When tetragonal BaTiSe2S (space group P4/mmm, No. 123) is calculated with r2SCAN+rVV10, the maximum ρλ over the transport axes is 79.2 ×10⁻¹⁶ Ω m².
We ran r2SCAN on ZrRuSi (space group Pnma) and found that its maximum ρλ over the transport axes is 41.3 ×10⁻¹⁶ Ω m².
When orthorhombic Y2FeSn6 (space group Cmmm, No. 65) is calculated with r2SCAN, the maximum ρλ over the transport axes is 48.7 ×10⁻¹⁶ Ω m².
We ran r2SCAN on tetragonal LaPtGe3 (space group I4mm, No. 107) and found that its maximum ρλ over the transport axes is 42.2 ×10⁻¹⁶ Ω m².
When rhombohedral Hf3NbC2N2 (space group R-3m, No. 166) is calculated with r2SCAN, the maximum ρλ over the transport axes is 13.8 ×10⁻¹⁶ Ω m².
We ran r2SCAN on tetragonal Ba2Pt4InAs3 (space group P-4m2, No. 115) and found that its maximum ρλ over the transport axes is 48.6 ×10⁻¹⁶ Ω m².
We ran r2SCAN on Ti5TaOs4 (space group P4/mmm) and found that its maximum ρλ over the transport axes is 31.2 ×10⁻¹⁶ Ω m².
When MgZr4 (space group I4/m) is calculated with r2SCAN, the maximum ρλ over the transport axes is 18.7 ×10⁻¹⁶ Ω m² and the charge-current spin polarization P_j is -1 %.